N on O's site near the interface of amorphous HfO2 on amorphous In2O3, 0.6 Å into the amorphous In2O3 from interface 1 by HISS (remark: one site in one model; the glass itself may hold the carrier; includes a wider rearrangement of the stack; a lower state of another sort isn't counted; the same calculation in HSE06 missed its lab check) -> E(+5/+2) − E_V, with E_V of amorphous In2O3 2.61 eV